Simulation summary

crystal	symmetry	case	functional	remark	result
Rb3TaTe4	I-43m, cubic	+3.6% (001) biaxial strain	MS1	-	hole effective mass (harmonic mean over directions) 1.015 m_0; strain energy E_s 8.422 meV/atom; mean in-plane stress (negative in compression) 0.793 GPa
H2Ca2O3	P-3m1, trigonal	-	LDA	doubtful	hole effective mass (harmonic mean over directions) 1.328 m_0
SrPbZr3O8	Cm, monoclinic	-	r2SCAN+rVV10	doubtful	hole effective mass (harmonic mean over directions) 1.428 m_0
NaAgC2N2	R-3m	-	r2SCAN	-	hole effective mass (harmonic mean over directions) 2.040 m_0; median of the optical transition energies 7.823 eV
YTaNi2Sn2	R3m	-	r2SCAN	-	hole effective mass (harmonic mean over directions) 0.662 m_0
C10H10O4S2	P-1, triclinic	at 2 GPa	SCAN	-	hole effective mass (harmonic mean over directions) 1.359 m_0
Mo4SSe6Te	Cm, monoclinic	-	rev-vdW-DF2	-	hole effective mass (harmonic mean over directions) 1.144 m_0
Mg5TeSe4	Immm, orthorhombic	+2% (100) biaxial strain	r2SCAN	-	hole effective mass (harmonic mean over directions) 0.435 m_0; strain energy E_s 7.054 meV/atom; mean in-plane stress (negative in compression) 2.570 GPa